Within r2SCAN, Ir grain-boundary self-diffusion along the Σ9(221)[1-10] symmetric tilt boundary of fcc Ir (remark: this method missed its lab check) is found to have a vacancy migration barrier along [1-10] (Ir vacancy) of 1.43 eV, a vacancy migration barrier along [11-4] (Ir vacancy) of 1.56 eV, an E_m(Ir_i) along [1-10], self-interstitial of 1.47 eV and an E_m(Ir_i) along [11-4], self-interstitial of 1.90 eV.